r²SCAN+rVV10 predicts that GeTe (germanium monotelluride) (space group Pmmn) has an electron mass (along b) of 0.039 m_e, an electron mass (along a) of 0.12 m_e and an electron mass (along c) of 0.48 m_e.

r²SCAN+rVV10 gives KHgPdCl$_6$ (space group C2) an electron mass (at 12° from [101]) of 11 m_e, an electron mass (along b) of 14 m_e and an electron mass (at 10° from [10−1]) of 21 m_e.

r²SCAN+rVV10 predicts that C8H10KNO6S (space group P-1) has an electron mass (at 15° from [110]) of 2.5 m_e, an electron mass (at 16° from [1−10]) of 6.8 m_e and an electron mass (normal to the ab plane) of 37 m_e.

r²SCAN+U+rVV10 predicts that K3Tl3MnBr8 (space group R-3m) has an electron mass (in the ab plane) of 1.1 m_e and an electron mass (along c) of 0.85 m_e.